formula; symmetry; functional; remark; result
trigonal RhInTeO₆; P3̄1c; r2SCAN shifted to the HSE06 gap; -; "calculated blueshift of the absorption onset from the bandgap 0.78 eV; photon energy at which the direct absorption coefficient reaches 10 μm⁻¹ 3.77 eV; direct optical absorption coefficient α at λ = 589 nm 0.00 per μm; ideal solar cell efficiency η (thickness L = 0.5 μm, direct absorption) 4.1 %"
LuBi2O4I; P4/mmm; r2SCAN meta-GGA; -; "m*_DOS (electrons) 0.25 m0; CB effective density of states at 300 K 3.2e+18 per cm³; gap to the next-higher conduction band 1.74 eV; effective mass of holes 0.73 m0; effective hole mass for density of states calculations 3.3 m0; N_v at 300 K 1.5e+20 per cm³"
tetragonal Pd₁₂MnMg₃; P4/mmm; r2SCAN meta-GGA; -; E_f -0.4 eV per atom
monoclinic PdBa₂PH; P2₁/m; r2SCAN+rVV10 shifted to the HSE06 gap; -; "calculated blueshift of the absorption onset from the bandgap 0.37 eV; photon energy at which the direct absorption coefficient reaches 10 μm⁻¹ 1.79 eV; direct optical absorption coefficient α at λ = 589 nm 24 per μm; ideal solar cell efficiency η (thickness L = 0.5 μm, direct absorption) 18.2 %"
Ag6Zn5; C2/m; r2SCAN meta-GGA; -; volume per atom 16 Å³ per atom
tetragonal Pd₂₁Mn₁₁; P4/mmm; r2SCAN meta-GGA; -; volume per atom 15 Å³ per atom
monoclinic GaP₂O₆F; C2/c; r2SCAN meta-GGA; -; "hole effective mass perpendicular to the bc plane 1.4 m0; m*_h,b 6.5 m0; hole effective mass along c 32 m0"
NbNi4Al3; R-3m; r2SCAN meta-GGA; -; "color coordinate L* 75; a* 1; CIE 1976 b* coordinate 0.00; C* 1"
tetragonal CoSrP; P4/nmm; r2SCAN+rVV10; -; "cobalt 3d occupation number per atom 8.0; cobalt 3d band centre (filled states only, Fermi level at zero) -2.26 eV; phosphorus 3p occupation number per atom 4.1; phosphorus 3p band centre (filled states only, Fermi level at zero) -4.35 eV"
orthorhombic Nb₄SiC₂; Cmcm; r2SCAN meta-GGA; -; E_f -0.7 eV per atom
tetragonal InCo₄Yb₇Ge₁₂; P4/m; r2SCAN meta-GGA; -; "electric field gradient V_zz at Co 2.83 ×10²¹ V/m²; electric field gradient asymmetry η at the cobalt nucleus 0.04; unsigned quadrupole coupling constant (QCC) of Co 28.7 MHz; highest Co NQR frequency 6.16 MHz; electric field gradient V_zz at In -8.91 ×10²¹ V/m²; electric field gradient asymmetry η at the indium nucleus 0.00"
tetragonal PdCa₄; I4₁/amd; r2SCAN meta-GGA; metallic, and in good metals electrons carry most of the heat; "K/μ 1.86; longitudinal wave speed c_L 4.16 km s⁻¹; shear wave velocity 2.33 km s⁻¹; mean sound speed 2.60 km s⁻¹; θ_Debye 235 K; κ_min 0.46 W/m·K"
rhombohedral Y₂CTe; R3̄m; r2SCAN meta-GGA; -; calculated E_g 0.0 eV
Y3MgN; Pmmm; r2SCAN meta-GGA; -; "ε_2 at 0.5 eV excluding the intraband (Drude) term 47; ε_2 at 0.75 eV excluding the intraband (Drude) term 29; ε_2 at 1 eV excluding the intraband (Drude) term 24; ε_2 at 1.25 eV excluding the intraband (Drude) term 15; ε_2 at 1.5 eV excluding the intraband (Drude) term 13; ε_2 at 2 eV excluding the intraband (Drude) term 17"
orthorhombic VAg₃F₈; C222; r2SCAN meta-GGA; elastically unstable; crystallographic density D_x 4.11 g/cm³
three-layer Aurivillius Ti₃Bi₂La₂O₁₂; -; r2SCAN meta-GGA; -; "unsigned quadrupole coupling constant (QCC) of Bi 258 MHz; highest Bi NQR frequency 43.0 MHz"